DFT results

1. TiW (Imma, orthorhombic), at the lattice parameters of TiV: DFT (PBEsol) electron-phonon coupling constant λ 0.619, electron mean free path at 300 K 4.164 nm
2. V2CuC (R3m): PET-OMAD-S (machine-learned potential) K$_0$ 177 GPa